Compound & Space group & Case & Method & E$_{strained}$ − E$_{unstrained}$ [meV atom⁻¹] & Tangential stress [GPa] \\
\hline
Pb$_6$SeTe$_5$ & P2/m & under +1.5% shear between [100] and [001] & PBEsol & 1.017 & 0.684 \\